First-principles data

F-43m ZrCoBi(110) on Pn-3m Cu2O(110) / r2SCAN+rVV10 with HSE06 band edges / valence band discontinuity ΔE_v (positive if higher in ZrCoBi) 1.08 eV / conduction band discontinuity ΔE_c (positive if higher in ZrCoBi) 0.422 eV
HfSSe/HfNBr van der Waals heterostructure / r2SCAN+rVV10 with HSE06 band edges (remark: this method failed a lab check: barrier for holes) / valence band discontinuity ΔE_v (positive if higher in HfNBr) -0.784 eV
Fm-3m K2SiF6(111) on R-3c Al2O3(0001) / r2SCAN+rVV10 with HSE06 band edges / valence band discontinuity ΔE_v (positive if higher in K2SiF6) -3.61 eV / conduction band discontinuity ΔE_c (positive if higher in K2SiF6) -1.61 eV
SrHg (100)/cubic C (100) / r2SCAN+rVV10 / d_min (film–substrate) 2.55 Å
SrBiO3 (10-1)/InGaAs2 (112) [zincblende (110)] stack, lattice match 4 / r2SCAN+rVV10 with HSE06 band edges / valence band discontinuity ΔE_v (positive if higher in SrBiO3) -0.873 eV / conduction band discontinuity ΔE_c (positive if higher in SrBiO3) -0.342 eV
Mo(110) on HfO2(210) (polar orthorhombic hafnia structure) / r2SCAN+rVV10 with HSE06 band edges / φ_Bn 2.22 eV
orthorhombic CrIrO4 (Cmmm, no. 65) / r2SCAN / volume 10.1 Å³ per atom
BeO2H2 (011)/Sr3P2O8 (0001) stack / r2SCAN+rVV10 with HSE06 band edges / valence band discontinuity ΔE_v (positive if higher in BeO2H2) -2.06 eV / conduction band discontinuity ΔE_c (positive if higher in BeO2H2) -1.99 eV
Ti3Sn on amorphous Al2O3 / r2SCAN (remark: a learned potential made the glass) / separated-electrode WF 3.64 eV / unrelaxed W_sep 1.72 J m-2
YAlO3 (110)/BaCO3 (100) stack / r2SCAN+rVV10 with HSE06 band edges / valence band discontinuity ΔE_v (positive if higher in YAlO3) 0.795 eV / conduction band discontinuity ΔE_c (positive if higher in YAlO3) 1.89 eV
NdGaO3 (001)/CuInS2 (110) / r2SCAN+rVV10 / work of separation W_sep 1.33 J m-2 / d_min (film–substrate) 2.14 Å / interface dipole -0.491 eV
In2Ge2O7 (010)/SnO2 (110) stack / r2SCAN+rVV10 with HSE06 band edges / valence band discontinuity ΔE_v (positive if higher in In2Ge2O7) 0.270 eV / conduction band discontinuity ΔE_c (positive if higher in In2Ge2O7) 1.29 eV